According to r2SCAN on HSE06 geometries, a complex of fluorine replacing oxygen and titanium replacing hafnium in HfO2 in Pca2_1 (charge -1, spin 1, on the O site with 3 Hf at a mean 2.10 Å, about C1 symmetry, nucleus: O with 3 Hf at 2.10 to 2.16 Å and 1 Ti at 2.16 Å, 2.16 Å from the atom with the most spin) (remark: the electron may be partly the host's own; in a test radical the isotropic part was over 25% off the all-electron value) has an isotropic ¹⁷O HFCC of 0.58 MHz and an axial component of the ¹⁷O hyperfine tensor, (A∥ − A_iso)/2 of 0.58 MHz.